Calculated properties

- TiN(111), with a full layer of O in the places of the next N, and H on one O in three, F atom (bonded to Ti of the surface; accepting an H bond from O) of reacted NF3 (split into F2N (on Ti) and F (on Ti)), coverage 1.08 per nm²: r2SCAN+rVV10 (remark: an idealized termination; other products may be lower) distance from adsorbate F to the bonded surface Ti atom 1.81 Å, accepted H-bond length (H···acceptor, O donor) 1.96 Å, z coordinate relative to the highest non-hydrogen atom of the slab without adsorbate 2.1 Å